Calculated properties

Within HSE06 on r2SCAN geometries, a Zn atom (bonded to 4 O; 2.31 Å from the defect) at an O vacancy holding one H (charge -1; as H on metal; the missing O was bonded to 2 In and 1 Ga; nearest metals Ga at 1.6 Å, In at 1.6 Å, In at 2.8 Å, Ga at 3.2 Å and Zn at 3.5 Å) in amorphous In-Ga-Zn-O (In:Ga:Zn = 2:1:2) (remark: such values missed their lab check; a learned potential made the glass; it may ionize in a larger cell; metals trap two of the electrons, and in HSE06 such forms are almost never as stable as charge +1) is found to have a ⁶⁷Zn C_Q of -12.9 MHz.
A Si atom (bonded to 1 H at 1.48 Å, 2 O at 1.62 to 1.64 Å and 1 Si at 2.30 Å; bonded to the added H; at the interface) at interstitial H (charge -1; 1.0 Å into the amorphous SiO2 from the interface) in a stack of SiO2 on Si0.5Ge0.5(001) strained to Si was studied in HSE06 ΔSCF (remark: atoms' shifts narrowly missed their lab check; one small model of the interface; the alloy is an ordered stand-in; includes a wider rearrangement of the stack; atoms move off their sites; the frozen core made Si's shifts 12% too large in test molecules), where its Si 2p core-level shift relative to the same atom in the defect-free structure equals -0.77 eV.
Within harmonic transition-state theory on r2SCAN+rVV10//rev-vdW-DF2, the reaction CNC(CH3)NC* + O* → CNC(CH2)NC* + OH* on Ni(111) (remark: the same calculation in rev-vdW-DF2 missed its lab check on barriers) is found to have a log10 of the forward rate coefficient in s⁻¹ per surface site at 200 °C, for unit coverages of the reactants of 0.3, a log10 of the forward rate coefficient in s⁻¹ per surface site at 300 °C, for unit coverages of the reactants of 2.4, a log10 of the forward rate coefficient in s⁻¹ per surface site at 400 °C, for unit coverages of the reactants of 3.8 and a log10 of the reverse reaction rate per site in s⁻¹ at unit coverages and 300 °C of 7.9.
Within DFT (LDA), perovskite CaTiO3 with 4 La for Ca and 4 Sc for Ti in 8 formula units (one quasi-random cell, stress-free, space group P1, pseudocubic axes a ≤ b ≤ c) (remark: the same calculation in PBEsol on the r2SCAN+rVV10 structure missed its lab check) is found to have a clamped-ion permittivity ε∞,a of 5.46, a high-frequency relative permittivity ε∞ in the b direction of 5.49 and an optical dielectric constant along the c axis of 5.52.
a free-standing (100) film of 6 cation layers cut from antipolar orthorhombic (Pbca) HfO2 (indexed on a 10.0 × 5.2 × 5.0 Å cell, at -3% biaxial strain, bare) was studied in r2SCAN+rVV10 (remark: not checked against measurements; it may have no barrier to the lower form; only metastable; the k-mesh can miss a band edge), where its ionisation energy on the higher-vacuum-level side equals 7.76 eV, its ionization potential (IP) at the face with the lower vacuum level equals 7.71 eV, its electron affinity χ on the side with the higher vacuum level equals 3.60 eV and its depth of the conduction band minimum below the lower of the two surface vacuum levels equals 3.55 eV.
A C atom (in C2H6GaO; bonded to 3 H and O) of the adsorbed product of the step O-GaMe2* + N2O → O-GaMe(OMe)* + N2 (earlier: GaMe3 binds at O-H and loses Me as CH4) on hydroxyl-covered β-Ga2O3(010) slab with 5.8 terminal and 5.8 bridging OH per nm² of surface (adsorption density 0.73 nm⁻²) was studied in r2SCAN+rVV10 (remark: the product may have lower forms), where its length of the shortest carbon–hydrogen bond equals 1.09 Å, its max. C-H bond distance equals 1.10 Å, its C-O bond distance equals 1.44 Å and its z coordinate relative to the highest non-hydrogen atom of the slab without adsorbate equals 0.9 Å.
the reaction Ru(CH3)Cp(CO)2* → Ru(cyclo[CCHCHCHCH])(CH3)(CO)2* + H* on Ru(0001) precovered with 10.1 O per nm² (slab cell with a surface area of 1.59 nm²) was studied in optB88-vdW//rev-vdW-DF2 (remark: the same calculation in rev-vdW-DF2 missed its lab check on clean surfaces' barriers), where its forward barrier Ea,fwd, referenced to the adsorbed reactant equals 1.20 eV.
Within HISS, a germanium vacancy close to the Ge(001)/GeO2 interface (5.1 Å inside the Ge as measured from interface 1, site with 4 bonds to Ge, EF = 0 (VBM of Ge), relative to elemental Ge) (remark: one site in one model; a nearby site is lower; a lower state of another sort isn't counted; not checked against measurements) is found to have a formation energy (q = -4) of 6.55 eV.
gaseous Se(OH)2 (name: dihydroxoselenium) was studied in binary-encounter-Bethe (BEB) theory on G0W0 levels//ωB97X-D3(BJ) (remark: this method missed its lab check), where its maximum total electron-impact ionization cross section equals 8.07 Å².
Within rev-vdW-DF2, the reaction SiH2Cl2* → SiH2Cl* + Cl* on Si-terminated NiSi2(111) precovered with 15.6 Ni per nm² (1.15 nm² cell) (remark: this method missed its lab check on clean surfaces' barriers; an adsorbed state may be short-lived; it may split as it lands) is found to have a forward barrier Ea,fwd, referenced to the adsorbed reactant of 0.22 eV.
The band of the symmetric C-H stretch of CH3 bonded to C (6 modes per cell) at the reacting site after the step O-H* + Hf(NEt2)4 → O-Hf(NEt2)3* + HNEt2 on OH-terminated α-cristobalite SiO2(101) with 4.9 single Si-OH groups per nm² (1.6 nm² per periodic cell) was studied in DFT-PBEsol (remark: not checked against measurements; the product may have lower forms; rough, from few k-points), where its per-cell infrared absorption intensity summed over x and y in the surface plane equals 110 km/mol.
Within PBEsol ΔSCF on r2SCAN+rVV10 geometries, an O atom (in C4H10O3P; bonded to P, and to 2 Mo of the surface) of reacted BuPO3H2 (split into C4H10O3P (on Mo) and H (on O)) on Mo(110) surface with a 1/2 ML (2×1) oxygen overlayer in threefold sites (adsorption density 0.55 nm⁻²) (remark: not checked against measurements; other products may be lower) is found to have a core-level O 1s binding-energy shift (relative to O bonded to P in gaseous BuPO3H2, after adding the adsorbate-free surface's work function) of 0.22 eV.
the transition state of the gas-phase protolysis SiBr3Cl + HCl → SiBr2Cl2 + HBr (singlet path) was studied in ωB97X-D3(BJ), where its imaginary frequency ν‡ (absolute value) equals 407 cm^-1 and its Hirshfeld charge of the first reactant fragment equals -0.17 e.
Within ωB97M-V//ωB97X-D3(BJ), the gas-phase dissociation Ti(NCO)(NMe2)3 → Ti(NMe2)3 + NCO (remark: not checked against measurements) is found to have a bond dissociation energy at 0 K of 4.81 eV.
Within rev-vdW-DF2, CHCHCC(ads) → C2H2(ads) + C2(ads) on mixed-terminated (Co/Si) CoSi2(110) (remark: this method missed its lab check) is found to have a forward barrier Ea,fwd, referenced to the adsorbed reactant of 1.15 eV.
a single Pd atom adsorbed at the B step edge (triangular microfacet) of Pt(111) was studied in r2SCAN+rVV10 (remark: this method missed its lab check on metal adatoms; the slab's magnetism may be an artefact), where its adatom adsorption energy at the lower step edge, referenced to the isolated atom (negative if bound) equals -4.316 eV.
Ta(CH3O)5 + HCl → Ta(CH3O)4Cl + CH3OH (gas-phase protonolysis) was studied in r2SCAN-D4//ωB97X-D3(BJ) (remark: the same calculation in ωB97M-V missed its lab check on transition metals' reaction enthalpies), where its enthalpy change of the reaction at 298 K equals -31.1 kJ mol⁻¹.
Within harmonic transition-state theory on optB88-vdW//rev-vdW-DF2, the elementary step AlHCl2* + * → AlCl2* + H* on NiAl(100) with Al termination (remark: the same calculation in rev-vdW-DF2 missed its lab check on barriers) is found to have a log10 of the forward rate constant in s⁻¹ at 200 °C of 8.9, a log10 of the forward rate constant in s⁻¹ at 300 °C of 9.6, a log10 of the forward rate constant in s⁻¹ at 400 °C of 10.1, a log10 of the reverse reaction rate per site in s⁻¹ at unit coverages and 300 °C of 9.3 and a base-10 logarithm of the reactive sticking coefficient at 300 °C of 0.0.
Within DFT-HSE06, the C_O–C_O complex in monoclinic ZrO2 (charge +1, spin 1/2, on the O site with 3 Zr at a mean 2.09 Å and the O site with 3 Zr at a mean 2.09 Å, about C1 symmetry, nucleus: Zr with 5 O at 2.09 to 2.20 Å and 2 C at 2.24 to 2.33 Å, 2.33 Å from the atom with the most spin) (remark: hardly checked against measurements for such a metal; much of the isotropic part may be the PAW potential's error; the isotropic part is numerically unsure by about 3 MHz; the orbital term is left out, and may be large; the isotropic part lacks core polarization) is found to have a ⁹¹Zr isotropic hyperfine coupling constant of 31.4 MHz.
the formation of RhCl(CO)* and CO* from RhCl(CO)2* on rhodium (111) precovered with C2H5 at an areal density of 5.0 × 10¹⁴ cm⁻² (slab cell with a surface area of 1.01 nm²) was studied in rev-vdW-DF2 (remark: this method missed its lab check on clean surfaces' barriers; the layer rearranges into a higher form than its reference, and a lower one may exist; the saddle has no imaginary mode on a rigid slab), where its forward barrier Ea,fwd, referenced to the adsorbed reactant equals 0.04 eV.
Within DFT-r2SCAN, an O atom (bonded to 2 In, 1 Ga and 1 Zn; 2.95 Å from the defect) at an O vacancy holding two H (charge +2; as one H on metal and a hydroxyl; the missing O was bonded to 2 In, 1 Ga and 1 Zn; nearest metals In at 2.2 Å, Zn at 2.2 Å, In at 2.3 Å, Ga at 2.3 Å and In at 3.4 Å) in amorphous In-Ga-Zn-O (In:Ga:Zn = 5:1:3) (remark: such values missed their lab check; a learned potential made the glass) is found to have a ¹⁷O quadrupole coupling constant (C_Q) of -2.23 MHz and a ηQ of 0.66.
the gas-phase dissociation SeCl(OtBu)⁻ → Se(OtBu) + Cl⁻ was studied in ωB97M-V//ωB97X-D3(BJ) (remark: not checked against measurements), where its energy change on dissociation at 0 K equals 0.71 eV.
Within DFT-r2SCAN, an O atom (bonded to 1 In and 3 Zn; 3.65 Å from the defect) at an O vacancy with one H 2.9 Å away (charge -1; as H on metal; the missing O was bonded to 4 Zn; the metals nearest to the vacant site are Zn at 1.1 Å, Zn at 1.6 Å, Zn at 2.2 Å, Zn at 3.2 Å and Zn at 3.3 Å) in amorphous In-Ga-Zn-O (In:Ga:Zn = 1:1:4) (remark: such values missed their lab check; a learned potential made the glass; metals trap two of the electrons, and in HSE06 such forms are almost never as stable as charge +1; includes a lasting rearrangement of the glass) is found to have a ¹⁷O quadrupole coupling constant (C_Q) of 1.68 MHz and a ηQ of 0.48.
the splitting of adsorbed MoF5 into adsorbed MoF4 and one F adatom on the Si-terminated (112) face of tetragonal MoSi2 precovered with fluorine at an areal density of 14.5 atoms/nm² (slab cell with a surface area of 1.24 nm²) was studied in harmonic transition-state theory on RPBE//rev-vdW-DF2 (remark: the surface itself rearranges; the layer rearranges into a lower form than its reference; an adsorbed state may be short-lived; it may split as it lands; the layer has a lower arrangement that the search missed; counts from the reactant's rearranged layer; the top may be too high, as its layer is in a higher form than the reactant's; may include a further rebuilding of the surface; may be too fast, as any rise to the separated fragments isn't counted), where its log10 of the forward rate constant in s⁻¹ at 200 °C equals -23.1, its log10 of the forward rate constant in s⁻¹ at 300 °C equals -17.3 and its log10 of the forward rate constant in s⁻¹ at 400 °C equals -13.2.